First-principles data

| compound | space group | method | result |
|---|---|---|---|
| C8N2F4 | P212121 | r²SCAN+rVV10 | calculated lowest direct bandgap 3.38 eV |
| YPd3Cu2 | No. 191 | DFT-r2SCAN | width of the hyperbolic region 0.00 eV; average interband ε₂ between 800 and 2500 nm 37 |
| Ba3Si6O9N4 | No. 143 | GW (G0W0 from r²SCAN) | calculated lowest direct bandgap 7.39 eV; Z factor at the valence band edge 0.80; Z_CBM 0.86; calculated band gap in the presence of spin-orbit coupling 7.10 eV; calculated E_g^dir (with SOC) 7.38 eV |
| C17H11FN4O3S2 | No. 2 | r²SCAN+rVV10 | main component V_zz of the EFG tensor at F 27.2 ×10²¹ V/m²; F-site field-gradient asymmetry parameter 0.17 |
| Ta2Mo9 | C2/m | DFT-r2SCAN | density of electronic states at ε_F 0.47 per eV per atom |
| Tl2Ti(IO3)6 | No. 148 | DFT-r2SCAN | incompressibility 30 GPa |
| YCuAu | No. 63 | DFT-r2SCAN | real part of the dielectric function at 633 nm -0.52; imaginary part of the relative permittivity at 633 nm 12 |
| Pb2SeI2 | No. 166 | r²SCAN shifted to the HSE06 gap+SOC | RI at 589 nm (polarization ⊥ c) 4.30; c-axis refractive index at 589 nm 3.97 |
| Y4CoCu3 | No. 25 | DFT-r2SCAN | first-neighbor distance r(Cu–Cu) 2.62 Å; shortest Co–Cu bond length 2.66 Å; shortest Y–Co bond length 2.83 Å; shortest Y–Cu bond length 2.84 Å |
| V2Pd8Al | C2/m | DFT-r2SCAN | bulk resistivity times mean free path along the axis where the product is largest 24.7 ×10⁻¹⁶ Ω m² |
| Sr6Au5Sb | Immm | DFT-r2SCAN | avg. Bader charge (Sr) 1.37 e; avg. Bader charge (Au) -1.31 e; avg. Bader charge (Sb) -1.65 e |
| Ca2CuZn3Ge4 | No. 115 | DFT-r2SCAN | σ_abs/V for a small spherical nanoparticle in water at λ = 400–700 nm 14 μm²/μm³; σ_abs/V for a small spherical nanoparticle in water at λ = 700–1350 nm 4.8 μm²/μm³ |
| BaIrZn2In | No. 123 | DFT-r2SCAN | R at λ = 450 nm 47 %; R at λ = 550 nm 41 %; R at λ = 633 nm 38 %; R at λ = 650 nm 37 % |
| Cs3LaU2O9 | P-3m1 | DFT-r2SCAN | shortest U–O bond length 2.04 Å; shortest La–O bond length 2.46 Å; shortest Cs–O bond length 3.12 Å |
| Cs2PdCl4 (cesium tetrachloropalladate(II)) | No. 123 | r²SCAN+rVV10 | hole effective mass in the ab plane 24 m_0; m_h* (∥ c) 9.2 m_0 |
| Pd3AuSn6 | R-3m | DFT-r2SCAN | dip position in the reflection spectrum 620 nm; R at the reflectance dip 65 % |
| TlPbBr3 | No. 161 | r²SCAN+rVV10 | calculated band gap 2.99 eV |
| Ba3Mg7Zn2 | No. 166 | DFT-r2SCAN | bare intraband plasma frequency ħω_p 3.09 eV; smallest principal Drude plasma energy ħω_p 3.00 eV; lowest plasmon frequency 9.23 eV; plasmonic figure of merit −ε′/ε″ at 633 nm 0.70; solar-weighted absorptance of an optically thick sample 32 %; visible transmittance T_vis at a film thickness of 10 nm 32 % |
| Ba2PdAg3Sb4 | P-4m2 | r²SCAN+rVV10 | real part of the dielectric function at 633 nm 4.0; imaginary part of the relative permittivity at 633 nm 5.9 |
| K5Ti3F14 | P4/mnc | r²SCAN+U shifted to the HSE06 gap | refractive index in the long-wavelength limit 1.46; ε_inf 2.14; real part of the complex refractive index at 589 nm 1.48; optical anisotropy Δn in the long-wavelength limit 0.002; optical anisotropy Δn (589 nm) 0.016; V_d 22 |
| MgPd6As2 | No. 12 | DFT-r2SCAN | real part of the dielectric function at 633 nm -7.1; imaginary part of the relative permittivity at 633 nm 16 |
| K2Cu2HfS4 | No. 12 | r²SCAN shifted to the HSE06 gap | calculated absorption onset relative to the band gap 0.90 eV; photon energy at which the direct absorption coefficient reaches 10 μm⁻¹ 2.83 eV; direct optical absorption coefficient α at λ = 589 nm 3.4 per μm; ideal solar cell efficiency for a 0.5 μm thick absorber with direct absorption only 16.0 % |
| Sr3MgSiN4 | No. 52 | DFT-r2SCAN | m_e* 0.42 m_0 |
| In3HfF9 | No. 9 | DFT-r2SCAN | m_e* 2.00 m_0 |
| Cs2PdI2Br4 | No. 139 | r²SCAN+rVV10 | single-crystal elastic constant C11 25.7 GPa; single-crystal elastic constant C12 20.7 GPa; single-crystal elastic constant C13 5.7 GPa; single-crystal elastic constant C33 50.9 GPa; single-crystal elastic constant C44 5.6 GPa; single-crystal elastic constant C66 18.8 GPa |
| Co2(SeO3)F2 | No. 62 | r²SCAN+U | shear modulus μ 42.5 GPa; Young's modulus of elasticity 109 GPa; transverse contraction ratio 0.28; ρ_calc 4.82 g/cm3; inverse volume compressibility 80.1 GPa; universal anisotropy index A^U 0.25 |
| InGaN2 | Pmc21 | DFT-r2SCAN | avg. Bader charge (In) 1.56 e; avg. Bader charge (Ga) 1.64 e; avg. Bader charge (N) -1.60 e |
| Li4Ga | No. 166 | DFT-r2SCAN | real part of the dielectric function at 633 nm -12; imaginary part of the relative permittivity at 633 nm 5.8 |
| Rb3AuCl2 | No. 139 | r²SCAN+rVV10 | volume per atom 36.7 Å³ per atom |
| Ba2Ag3In5 | Ibam | DFT-r2SCAN | Ba-5d N(E_F) per eV per Ba atom 0.64; Ag-4d N(E_F) per eV per Ag atom 0.061; In-5s N(E_F) per eV per In atom 0.055; In-5p N(E_F) per eV per In atom 0.57 |
| NiMnSe2 | No. 164 | DFT-r2SCAN | Mn quadrupolar coupling magnitude 8.69 MHz; maximum manganese nuclear quadrupole resonance (NQR) frequency 2.61 MHz; main component V_zz of the EFG tensor at Se -3.75 ×10²¹ V/m²; Se-site field-gradient asymmetry parameter 0.00 |
| LiTaO2 | No. 194 | DFT-HSE06 | calculated lowest direct bandgap 2.71 eV; calculated band gap in the presence of spin-orbit coupling 2.47 eV; calculated E_g^dir (with SOC) 2.47 eV |